crystal, space group, system, method, nearest-neighbor distance averaged over all atoms [angstrom], distance between the top and bottom atomic planes of the slab [angstrom], closest atom–atom distance [angstrom]
HfSiC2(11-20) surface, No. 156, 5.0 Å film, PBE, 1.954, 3.648, 1.803